First-principles data

| Compound | Case | Theory | Remark | Electron affinity [eV] |
|---|---|---|---|---|
| GaB3N2P2 | 2D sheet, -2% uniaxial strain in its plane, at right angles to a shortest lattice vector | WC | doubtful: the cell may not be fully relaxed | 3.5 |
| Hf3TiS8 | 2D sheet | DFT-PBEsol | - | 5.6 |
| Hf4ZrSe10 | 2D sheet, +0.75% biaxial strain in its plane | DFT (LDA) | - | 5.3 |
| Sn3S4Se2 | 2D sheet, +1.5% biaxial strain in its plane | HSE06@PBE | - | 5.1 |